crystal	case	theory	remark	E_bind to an adjacent Cu vacancy (> 0 for attraction) [eV]
Au on Cu's site in amorphous Cu50Zr50	mean over sites	r²SCAN	not checked against measurements; a learned potential made the glass; sites were chosen for an easy hop of the host's atom	0.21